According to HSE06, Li incorporated on the Al sublattice in zinc-blende aluminum phosphide in #216 (remark: a charge may not be stable) has a (0/+) thermodynamic transition level above the valence band edge of 0.01 eV, a (0/+) thermodynamic transition level below the conduction band edge of 2.27 eV, a (-/0) thermodynamic transition level above the valence band edge of 0.67 eV, a (-/0) thermodynamic transition level below the conduction band edge of 1.61 eV, a (2-/-) thermodynamic transition level above the valence band edge of 0.90 eV and a (2-/-) thermodynamic transition level below the conduction band edge of 1.38 eV.

At the r2SCAN molecular dynamics level, a recoiling Sb atom in AlSb in F-43m (bonded to 4 Al, 144-atom cell at 0 K, kicked along [-0.08 -1 -0.75], 33° from pointing at a bonded neighbour, on a line that passes 0.7 Å from the Sb atom 4.3 Å ahead, one trajectory after a recoil of 24.8 eV) shows an instantaneous KE of the primary recoil (t = 8.43 fs) of 23.40 eV, an instantaneous KE of the primary recoil (t = 10.27 fs) of 22.70 eV, an instantaneous KE of the primary recoil (t = 16.02 fs) of 19.87 eV, an instantaneous KE of the primary recoil (t = 24.36 fs) of 16.30 eV, an instantaneous KE of the primary recoil (t = 34.54 fs) of 13.78 eV and an instantaneous KE of the primary recoil (t = 50.97 fs) of 6.33 eV.

According to r2SCAN ΔSCF on r2SCAN+rVV10 geometries, a C atom (bonded to H and 2 C, and to Ru of the surface; one of 2 alike) of intact adsorbed HfCp2Me2 on clean Ru(0001) (adsorption density 0.99 nm⁻²) (remark: not checked against measurements; partly dissociated, with a bond stretched by over 18%) has a core-level C 1s binding-energy shift (relative to C bonded to H, 2 C and Hf in gaseous HfCp2Me2, after adding the adsorbate-free surface's work function) of -1.00 eV, an initial-state part of the C 1s shift (relative to C bonded to H, 2 C and Hf in gaseous HfCp2Me2, after adding the adsorbate-free surface's work function) of 1.51 eV and a final-state (screening) part of the C 1s shift (relative to C bonded to H, 2 C and Hf in gaseous HfCp2Me2, after adding the adsorbate-free surface's work function) of -2.51 eV.

According to r2SCAN+rVV10, S-substituted polar orthorhombic Hf₀.₅Zr₀.₅O₂ (Pca2_1) with S on 1.56% of the anion sites (zero external stress, random alloy modelled by one Hf₁₆Zr₁₆O₆₃S SQS) has a theoretical density of 8.229 g/cm3 and an effective IR-active phonon frequency of 305 1/cm.

According to HSE06, the complex formed by Si incorporated on the Al sublattice and Mg incorporated on the Al sublattice in theta-alumina (most stable geometry for each charge state) (remark: not checked against measurements) has a (0/+) thermodynamic transition level above the valence band edge of 0.17 eV, a ∂(ε(+1/0) − E_VBM)/∂P of -7 meV/GPa and a pressure derivative of the (+1/0) level depth below the conduction-band minimum of 53 meV/GPa.

At the r²SCAN level, InAlP2 (P-4m2) with Mg on 6.25% of the In sites (6.8×10²⁰ cm⁻³) (ordered alloy, periodic array of neutral dopants, at the undoped r2SCAN lattice, no spin-orbit coupling) (remark: the same calculation in HSE06 missed its lab check) shows a hole optical effective mass of 0.695 m0 and a bare plasma frequency ωp of 1.16 eV.

At the r2SCAN+rVV10 on rescaled rev-vdW-DF2 geometries level, a layer of atomic N on the ferromagnetic Co(0001) surface (N areal density 10.5 atoms nm⁻²) (remark: the same calculation in rev-vdW-DF2 missed its lab check on pure metals) shows an average binding energy per N with μ_N = E(NH₃, g) − (3/2) E(H₂, g), negative if exothermic of 1.18 eV.

According to r2SCAN+rVV10, polar orthorhombic ZrO₂ (space group Pca2_1) with 6.25% of the cations replaced by La and 6.25% by Nb ((001) film, 0% biaxial strain, Zr₂₈La₂Nb₂O₆₄ SQS cell, homogeneous polarization switching with polar and spacer layers interchanged) (remark: this method missed its lab check; real films switch at far lower fields) has an intrinsic coercive field for forward switching, from the steepest slope of the energy path of 6.4 MV/cm and an Ec (intrinsic, max. path slope, backward) of 7.1 MV/cm.

At the ωB97M-V with measured sublimation enthalpies and rev-vdW-DF2's formation energy of the solid level, the reaction Co(CO)3(NO)(g) + 2 SiH4(g) → CoSi2(s) + 3 CO(g) + 3 H2(g) + 1/2 N2(g) + H2O(g) (remark: this method missed its lab check) shows a ΔrH(298 K) of -4.65 eV.

At the binary-encounter-Bethe (BEB) theory on G0W0 levels//ωB97X-D3(BJ) level, gaseous IrCp(N2) (name: (cyclopentadienyl)(dinitrogen)iridium) (remark: not checked against measurements) shows a total ionization cross section at an incident electron energy of 50 eV of 22.4 Å², a total ionization cross section at an incident electron energy of 70 eV of 23.3 Å², a total ionization cross section at an incident electron energy of 100 eV of 22.6 Å², a total ionization cross section at an incident electron energy of 200 eV of 17.9 Å², a total ionization cross section at an incident electron energy of 500 eV of 10.6 Å² and a total ionization cross section at an incident electron energy of 1000 eV of 6.41 Å².

According to DD-RSH-CAM, Ag incorporated on the Bi sublattice in BiSbTe₃ in #10 (ordered phase of the alloy) has a distance between Ag and its nearest neighbor Te in the -2 charge state of 2.79 angstrom and an Ag displacement from the ideal lattice site, charge state -2 of 0.84 angstrom.

At the RPBE on r2SCAN geometries level, Mo diffusing by the vacancy mechanism in ruthenium aluminide in #221 (solute Mo substituted for Ru plus an Ru vacancy as the starting pair, whose minimum-energy configuration has Mo on the Al site, rich conditions bounded by the pure elements or by vacancies forming spontaneously, ignoring competing phases) (remark: the same calculation in r2SCAN missed its lab check; an upper bound; diffusion in real samples may be far faster) shows a diffusion activation energy at the equilibrium vacancy concentration under Ru-rich conditions of 3.65 eV and a diffusion activation energy at the equilibrium vacancy concentration under Al-rich conditions of 2.38 eV.

According to r²SCAN, an O atom (bonded to 1 Ga and 2 Zn; 3.43 Å from the defect) at interstitial H (charge +1; as a hydroxyl; nearest metals Zn at 2.3 Å, Ga at 2.6 Å, Ga at 2.6 Å, Zn at 2.6 Å and Zn at 2.7 Å) in amorphous GaZnO_x (Ga/Zn = 1/1) (remark: not checked against measurements; a learned potential made the glass; without the cell's charged background, about 0.2 eV higher per unit of positive charge; with the core hole its sign may differ) has an O 1s XPS binding energy shift (initial-state approximation) referenced to the mean of all O sites in the defect-free film of -0.07 eV and an O 1s binding energy shift without final-state effects, relative to the same atom in the absence of the defect of 0.03 eV.

At the HSE06 level, the complex formed by a missing Ga atom and antisite Zn on the Ga sublattice in IGZO in #10 (cation-ordered cell, M = 0 μB at charge -2, M = 1 μB at charge -3, metastable structure in charge state -2) (remark: one charge is never the lowest (negative U); may be a broken-symmetry spin state; the pair isn't bound at some charges; the carrier changes its orbital on the way; from an extrapolated curve; such barriers missed their lab check, and real ones can be far lower) shows a height of the crossing point above the initial-state minimum in the configuration coordinate diagram, hole capture at q = -3 of 0.03 eV.

According to RPBE ΔSCF on r2SCAN+rVV10 geometries, a surface Si atom (bonded to 4 Ni and Si, and to Ti of the adsorbate; 0.2 Å above the adsorbate-free surface's top heavy atom) beside intact adsorbed Ti(OiPr)4 on clean (010) face of orthorhombic NiSi (Pnma, shortest axis b) (adsorption density 0.44 nm⁻²) (remark: its lab check passed, but had no case like this; the thin slab distorts; the surface is metastable, as it has a lower form; partly dissociated, with a bond stretched by over 18%) has a binding energy of the Si 2p3/2 photoemission line (zero at the Fermi level, calibrated using one measured line) of 98.84 eV and a Si 2p3/2 relative binding energy (substrate line set to zero) of -0.84 eV.

At the HSE06 level, O interstitial defect in the vicinity of the monoclinic HfO₂(001)/a-SiO₂ interface (amorphous SiO₂ layer, 0.1 Å away from interface 2, bonded to 2 silicon atom(s) when the charge is 0 and 2 when it is -2) (remark: one site in one model; includes a wider rearrangement of the stack; the defect moves or rebonds away from this site; its depth differs with its charge; this method missed its lab check) shows an effective correlation energy U_eff at charge state -1 of -2.04 eV.